Calculated properties

We ran r2SCAN+rVV10 on a Ga atom (in a molecule with no bond to the surface; bonded to C) of intact adsorbed GaMe on α-cristobalite SiO2(101) surface with 4.9 single silanol groups per nm² (surface coverage 0.61 nm⁻²) (remark: at best metastable, as a reacted form is lower) and found that its bond length Ga-C is 2.03 Å and its height above the adsorbate-free surface's top heavy atom is 1.2 Å.